{"compound": "Hf2As", "space_group": "P4/nmm, No. 129", "method": "r2SCAN", "remark": "doubtful", "D(E) averaged from about 0.4 eV below to about 0.4 eV above EF [states/eV per atom]": 0.482}
{"compound": "Pt2Se3Te", "space_group": "C2/m", "system": "Cr substituting for Pt (next to 5 Se and 1 Te), 1 in 12", "method": "r2SCAN+rVV10", "D(E) averaged from about 0.4 eV below to about 0.4 eV above EF [states/eV per atom]": 0.197, "spin polarisation of the electronic states near the Fermi level [%]": 2.22, "total magnetization of the cell [Bohr magnetons]": 2.947, "highest spin magnetic moment among all atomic sites [Bohr magnetons]": 3.002}
{"compound": "RuSn2", "space_group": "I4/mcm, No. 140", "method": "HSE12s", "D(E) averaged from about 0.4 eV below to about 0.4 eV above EF [states/eV per atom]": 0.441}
{"compound": "BaAlP2O8", "space_group": "P-3m1", "system": "neutral O vacancy (4-fold site), 36-atom cell", "method": "mBEEF", "D(E) averaged from about 0.4 eV below to about 0.4 eV above EF [states/eV per atom]": 0.410}
{"compound": "CsCl-type IrAl", "system": "Sc_Ir defect, 12.5% Sc", "method": "HSE06", "D(E) averaged from about 0.4 eV below to about 0.4 eV above EF [states/eV per atom]": 0.269}
{"compound": "ZrTiVN3", "space_group": "P3m1, No. 156", "system": "C_N defect (next to 3 Ti and 3 V), 1 in 12", "method": "PBEsol", "D(E) averaged from about 0.4 eV below to about 0.4 eV above EF [states/eV per atom]": 0.456}
{"compound": "VPtS4", "space_group": "C2/m, No. 12", "method": "rVV10", "D(E) averaged from about 0.4 eV below to about 0.4 eV above EF [states/eV per atom]": 0.411, "spin polarisation of the electronic states near the Fermi level [%]": 44.22, "highest spin magnetic moment among all atomic sites [Bohr magnetons]": 1.013}
{"compound": "MgRhCuSn", "space_group": "F-43m, No. 216", "method": "PBEsol", "D(E) averaged from about 0.4 eV below to about 0.4 eV above EF [states/eV per atom]": 0.412}
{"compound": "L12-ordered Au3Cu", "method": "r2SCAN+SOC", "D(E) averaged from about 0.4 eV below to about 0.4 eV above EF [states/eV per atom]": 0.296}
{"compound": "Sc6Al2CN", "space_group": "Fm-3m", "method": "PBEsol", "D(E) averaged from about 0.4 eV below to about 0.4 eV above EF [states/eV per atom]": 0.361}
{"compound": "SnGe11", "space_group": "C222, No. 21", "system": "Ga_Sn defect, 1 in 4", "method": "r2SCAN", "D(E) averaged from about 0.4 eV below to about 0.4 eV above EF [states/eV per atom]": 0.103}
{"compound": "NbSn2S6", "system": "Al substituting for Sn in a sheet, 1 in 8", "method": "LDA", "D(E) averaged from about 0.4 eV below to about 0.4 eV above EF [states/eV per atom]": 0.249}
{"compound": "Cs2Lu2Bi2S", "space_group": "I4/mmm, No. 139", "system": "V_Bi (q = 0) defect, 35-atom cell", "method": "r2SCAN", "D(E) averaged from about 0.4 eV below to about 0.4 eV above EF [states/eV per atom]": 0.164}
{"compound": "Pt2Si3", "space_group": "P63/mmc, No. 194", "system": "Ni_Pt defect, 1 in 16", "method": "HSEsol", "D(E) averaged from about 0.4 eV below to about 0.4 eV above EF [states/eV per atom]": 0.230}
{"compound": "ordered Hf0.5Ti0.5Te2", "space_group": "P-3m1, No. 164", "system": "I_Te defect (site 2 of 4), 1 in 24", "method": "r2SCAN+D3(BJ)", "D(E) averaged from about 0.4 eV below to about 0.4 eV above EF [states/eV per atom]": 0.422}
{"compound": "Pt2NiGa", "space_group": "P4/mmm, No. 123", "system": "Zn_Pt defect, 1 in 16", "method": "r2SCAN", "D(E) averaged from about 0.4 eV below to about 0.4 eV above EF [states/eV per atom]": 0.694}
{"compound": "Hf3Ge2", "space_group": "P4/mbm", "system": "Au substituting for Hf (6-fold site), 1 in 18", "method": "PBEsol", "D(E) averaged from about 0.4 eV below to about 0.4 eV above EF [states/eV per atom]": 0.590}
{"compound": "Ca2Pd3AgSb4", "space_group": "P-4m2, No. 115", "system": "V_Sb (q = 0) defect (site 1 of 3), 30-atom cell", "method": "PBEsol", "D(E) averaged from about 0.4 eV below to about 0.4 eV above EF [states/eV per atom]": 0.426}
{"compound": "GeSi3C3Sn", "space_group": "P1, No. 1", "system": "N_C defect (site 6 of 6), 1 in 12", "method": "r2SCAN", "D(E) averaged from about 0.4 eV below to about 0.4 eV above EF [states/eV per atom]": 0.142}
{"compound": "Ca2Pt7ZnP3", "space_group": "I-4m2", "system": "Pd substituting for Pt (site 1 of 4), 1 in 14", "method": "HISS", "D(E) averaged from about 0.4 eV below to about 0.4 eV above EF [states/eV per atom]": 0.220}
{"compound": "BaPd6Si4", "space_group": "P-6m2, No. 187", "system": "Si_i (q = 0) defect, 33-atom cell", "method": "r2SCAN", "D(E) averaged from about 0.4 eV below to about 0.4 eV above EF [states/eV per atom]": 0.375}
{"compound": "BaLaAu2Zn2", "space_group": "P-3m1, No. 164", "system": "Al_Zn defect, 1 in 8", "method": "PBEsol", "D(E) averaged from about 0.4 eV below to about 0.4 eV above EF [states/eV per atom]": 0.701}
{"compound": "NiCu7Zn4", "space_group": "P-1", "system": "Pt substituting for Cu (next to 7 Cu, 2 Ni and 3 Zn), 1 in 14", "method": "PBEsol", "D(E) averaged from about 0.4 eV below to about 0.4 eV above EF [states/eV per atom]": 0.366}
{"compound": "Zr3Se2", "space_group": "I4/mmm, No. 139", "method": "HISS", "D(E) averaged from about 0.4 eV below to about 0.4 eV above EF [states/eV per atom]": 0.267}
{"compound": "TiO", "space_group": "P-62m", "system": "Ce substituting for Ti (6-fold site), 11.1% Ce", "method": "HSE06", "remark": "doubtful: the average over energy may be far from the value at the Fermi level itself, and can even change the other way", "D(E) averaged from about 0.4 eV below to about 0.4 eV above EF [states/eV per atom]": 0.090}
{"compound": "Y5Au2Sb", "space_group": "I4/mcm, No. 140", "system": "V_Sb (q = 0) defect, 32-atom cell", "method": "PBEsol", "D(E) averaged from about 0.4 eV below to about 0.4 eV above EF [states/eV per atom]": 0.953}
{"compound": "Ti5NbC3", "space_group": "C2/m, No. 12", "system": "Mg_Ti defect (site 2 of 4), 1 in 20", "method": "r2SCAN", "D(E) averaged from about 0.4 eV below to about 0.4 eV above EF [states/eV per atom]": 0.588}
{"compound": "Y6P5As", "space_group": "C2/m, No. 12", "method": "HSE06", "D(E) averaged from about 0.4 eV below to about 0.4 eV above EF [states/eV per atom]": 0.056}
{"compound": "Mg2LaSi2", "space_group": "P4/mmm", "method": "r2SCAN+SOC", "D(E) averaged from about 0.4 eV below to about 0.4 eV above EF [states/eV per atom]": 0.316}
{"compound": "C15 ZrCo2", "space_group": "Fd-3m", "method": "WC", "D(E) averaged from about 0.4 eV below to about 0.4 eV above EF [states/eV per atom]": 1.287}
{"compound": "Hf2Ti2SSe7", "space_group": "P3m1, No. 156", "method": "rVV10", "remark": "doubtful: the average over energy may be far from the value at the Fermi level itself, and can even change the other way", "D(E) averaged from about 0.4 eV below to about 0.4 eV above EF [states/eV per atom]": 0.289}
{"compound": "AlPt13Pd2", "space_group": "Amm2, No. 38", "system": "middle pair", "method": "r2SCAN+SOC", "D(E) averaged from about 0.4 eV below to about 0.4 eV above EF [states/eV per atom]": 1.149}